{"compound": "Ca2IrSi", "space_group": "Amm2", "method": "r²SCAN", "Vzz at the Ir nucleus [×10²¹ V/m²]": -18.2, "electric field gradient asymmetry η at the iridium nucleus": 0.07, "magnitude of the Ir quadrupole coupling constant [MHz]": 360, "highest-frequency Ir NQR line [MHz]": 180}
{"compound": "WPd2Au", "space_group": "R-3m", "method": "r²SCAN", "Vzz at the Au nucleus [×10²¹ V/m²]": 13.3, "electric field gradient asymmetry η at the gold nucleus": 0.00, "magnitude of the Au quadrupole coupling constant [MHz]": 176, "highest-frequency Au NQR line [MHz]": 87.8}
{"compound": "Hf2Au8Al", "space_group": "Immm, #71", "method": "r²SCAN", "Vzz at the Hf nucleus [×10²¹ V/m²]": 10.2, "electric field gradient asymmetry η at the hafnium nucleus": 0.74, "magnitude of the Hf quadrupole coupling constant [MHz]": 829, "highest-frequency Hf NQR line [MHz]": 167}
{"compound": "Mg7Ir2Au2", "space_group": "P-1, #2", "method": "r²SCAN", "Vzz at the Ir nucleus [×10²¹ V/m²]": -4.65, "electric field gradient asymmetry η at the iridium nucleus": 0.87, "magnitude of the Ir quadrupole coupling constant [MHz]": 91.7, "highest-frequency Ir NQR line [MHz]": 51.3, "Vzz at the Au nucleus [×10²¹ V/m²]": -22.7, "electric field gradient asymmetry η at the gold nucleus": 0.40}
{"compound": "Cu3Ag2Au2", "space_group": "C2/m, #12", "method": "r²SCAN", "Vzz at the Au nucleus [×10²¹ V/m²]": 1.99, "electric field gradient asymmetry η at the gold nucleus": 0.12, "magnitude of the Au quadrupole coupling constant [MHz]": 26.4, "highest-frequency Au NQR line [MHz]": 13.2}
{"compound": "Ba6AgN", "space_group": "R-3", "method": "r²SCAN", "Vzz at the N nucleus [×10²¹ V/m²]": 0.00}
{"compound": "GdIrGe2", "space_group": "Immm, #71", "method": "r²SCAN", "Vzz at the Ir nucleus [×10²¹ V/m²]": -16.1, "electric field gradient asymmetry η at the iridium nucleus": 0.84, "magnitude of the Ir quadrupole coupling constant [MHz]": 317, "highest-frequency Ir NQR line [MHz]": 176}
{"compound": "Sc2ZrIr2", "space_group": "P-3m1", "method": "r²SCAN", "Vzz at the Ir nucleus [×10²¹ V/m²]": -8.63, "electric field gradient asymmetry η at the iridium nucleus": 0.00, "magnitude of the Ir quadrupole coupling constant [MHz]": 170, "highest-frequency Ir NQR line [MHz]": 85.1}